Simulation summary

## NbW2S3Se3 (P3m1), neutral Se vacancy (site 1 of 3), 36-atom cell, from the pure elements
LDA results
remark: doubtful: it includes the strain energy of another functional's geometry
E_form: 2.29 eV

## Pt₅Cu₃ (#166), neutral vacant platinum site (site 2 of 3), Cu-rich limit, 32-atom supercell
GGA-PBEsol results
E_form: 1.38 eV

## YPd₄Sb₂ (#136), neutral yttrium antisite on the antimony site, 28-atom host supercell, chemical potentials taken from the elemental phases
BLYP results
remark: doubtful: it includes the strain energy of another functional's geometry
E_form: -0.19 eV

## TaMo₄S₁₀ (#8), neutral vacant sulfur site (site 7 of 10), 30-atom host supercell, chemical potentials taken from the elemental phases
r2SCAN+D3(BJ) results
E_form: 3.28 eV

## Ti4MnSe8 (I-4m2), neutral Ti vacancy, 26-atom cell, from the pure elements
PET-OMat-S (machine-learned potential) results
E_form: 3.21 eV

## BaMg₂InGa (#107), neutral barium antisite on the magnesium site, 25-atom host supercell, chemical potentials taken from the elemental phases
GGA-PBEsol results
E_form: 1.06 eV

## In6ReO12 (R-3), neutral O vacancy (4-fold site), 38-atom cell, from the pure elements
HSE results
remark: doubtful: it includes the strain energy of another functional's geometry
E_form: 3.33 eV

## BaAg₂CuF₈ (#82), neutral native copper interstitial, 24-atom host supercell, chemical potentials taken from the elemental phases
HSE results
remark: doubtful: it includes the strain energy of another functional's geometry
E_form: -2.55 eV

## Ca₃Pd₄Al₄ (#121), neutral vacant palladium site, 33-atom host supercell, chemical potentials taken from the elemental phases
LDA results
remark: doubtful: it includes the strain energy of another functional's geometry
E_form: 1.81 eV

## WVS3Se (Imm2), neutral Se-on-W antisite, 24-atom cell, from the pure elements
PET-OMat-S (machine-learned potential) results
remark: doubtful: it includes the strain energy of another functional's geometry
E_form: 5.86 eV

## MgMnSn4 (Fmmm), neutral Mn vacancy, 24-atom cell, from the pure elements
r2SCAN+rVV10 results
E_form: 0.92 eV

## MgAg2Sn (P4/mmm), neutral Sn-on-Ag antisite, 32-atom cell, from the pure elements
r²SCAN results
E_form: 0.79 eV

## Mo₂Se₃Te, neutral vacant tellurium site in a sheet, 36-atom host supercell, chemical potentials taken from the elemental phases
HSE results
E_form: 2.16 eV

## PbCl2-type EuCl₂, neutral vacant europium site, Eu-rich limit, 24-atom supercell
MACE-MPA-0 (machine-learned potential) results
E_form: 4.76 eV

## ScInAlN₃ (#156), neutral scandium antisite on the aluminum site (site 2 of 2), 36-atom host supercell, chemical potentials taken from the elemental phases
LDA results
remark: doubtful: it includes the strain energy of another functional's geometry
E_form: -1.23 eV

## La₂Cr₂C₃ (#12), neutral vacant lanthanum site, 28-atom host supercell, chemical potentials taken from the elemental phases
GGA-PBEsol results
E_form: 2.75 eV